Simulation summary

r²SCAN+rVV10 run on amorphous Ga2O3, reaction Ga-O + HF → Ga-F + H-O of one molecule with one Ga-O bond, at one 1.84 Å bond picked as typical, with the attacked Ga bonded to 5 O, and the leaving O to 3 Ga at angles of 99° and 129° to the bond (remark: a learned potential made the glass; other bonds change too) finished: zero-point energy correction to the pre-reaction complex energy (relative to the free gas and the empty glass) = 0.06 eV